chalcopyrite BCuS₂, copper-site manganese, 1 in 8 / HSE06 (remark: doubtful: it includes the strain energy of another functional's geometry) / substitution energy: 0.95 eV
AgGa₁₀La₂ [C2/m], gallium-site zinc (site 1 of 4), 1 in 40 / SevenNet-l3i5 (machine-learned potential) / substitution energy: -0.13 eV